Task: estimate the r²SCAN+rVV10 result for cesium copper gold bromide (Cs<sub>2</sub>CuAuBr<sub>6</sub>) (I4/mmm, No. 139).
Answer: formation energy per atom -1.08 eV/atom

Q: What does r2SCAN give for a (02-21)-oriented surface of cobalt gallium germanide (Co<sub>2</sub>Ga<sub>2</sub>Ge) (P-3m1, No. 164) (spin polarisation off)?
A: The workfunction is 4.63 eV.